First-principles data

The (001) surface of Ti2Ru (Cmcm) (11.0 Å film) was studied in r²SCAN+SOC (remark: doubtful: it includes the strain energy of another functional's geometry), where its surface formation energy equals 2.38 J/m^2.
Within LDA, the (100) surface of PdAu4In (C2/m) (13.0 Å film) (remark: doubtful: it includes the strain energy of another functional's geometry) is found to have a surface formation energy of 1.63 J/m^2.
a (100)-oriented AgZnAsO<sub>4</sub> surface (No. 82) (12.4 Å film) was studied in LDA (remark: doubtful: it includes the strain energy of another functional's geometry), where its surface formation energy equals 0.70 J/m^2.
Within PBEsol, a (10-10)-oriented Mg<sub>2</sub>In<sub>7</sub> surface (No. 162) (10.3 Å film) is found to have a surface formation energy of 0.59 J/m^2.
Within PET-MAD-S 1.6 (machine-learned potential), a (001)-oriented Au<sub>8</sub>CuIn<sub>2</sub> surface (No. 71) (11.8 Å film) is found to have a surface formation energy of 0.84 J/m^2.
a (10-10)-oriented Sc<sub>3</sub>Rh<sub>4</sub>Cu surface (No. 166) (5.1 Å film) was studied in PET-OMat-S (machine-learned potential), where its surface formation energy equals 1.72 J/m^2.
a (0001)-oriented Ta<sub>2</sub>Co<sub>3</sub>Au<sub>2</sub> surface (No. 166) (6.6 Å film) was studied in LDA (remark: doubtful: it includes the strain energy of another functional's geometry), where its surface formation energy equals 1.66 J/m^2.
The (010) surface of CsBeBr3 (Cmc21) (7.1 Å film) was studied in HSE06, where its surface formation energy equals 0.07 J/m^2.
The (11-20) surface of La2AuZnSi2 (P-6m2) (6.4 Å film) was studied in HSE06 (remark: doubtful: it includes the strain energy of another functional's geometry), where its surface formation energy equals 1.27 J/m^2.
a (100)-oriented NbWMo<sub>2</sub> surface (No. 71) (9.5 Å film) was studied in PET-OMAD-S (machine-learned potential), where its surface formation energy equals 3.57 J/m^2.
The (110) surface of V5Cr4Ni (P4/mmm) (6.1 Å film) was studied in HSE06 (remark: doubtful: it includes the strain energy of another functional's geometry), where its surface formation energy equals 3.17 J/m^2.
The (010) surface of ZrMoN2 (Pnma) (6.1 Å film) was studied in r²SCAN+SOC (remark: doubtful: it includes the strain energy of another functional's geometry), where its surface formation energy equals 2.39 J/m^2.
Within LDA, a (100)-oriented PdCu<sub>3</sub> surface (No. 139) (9.2 Å film) (remark: doubtful: it includes the strain energy of another functional's geometry) is found to have a surface formation energy of 1.98 J/m^2.
Within vdW-DF3-opt2, a (100)-oriented Cu<sub>2</sub>ZnO<sub>3</sub> surface (No. 59) (7.8 Å film) (remark: doubtful: it includes the strain energy of another functional's geometry) is found to have a surface formation energy of 0.90 J/m^2.
a (110)-oriented VNi<sub>2</sub>Zn surface (No. 123) (5.4 Å film) was studied in PBEsol, where its surface formation energy equals 2.44 J/m^2.
The (001) surface of orthorhombic SrSnO3 (Pnma) (11.4 Å film) was studied in HSE12s (remark: doubtful: it includes the strain energy of another functional's geometry), where its surface formation energy equals 1.37 J/m^2.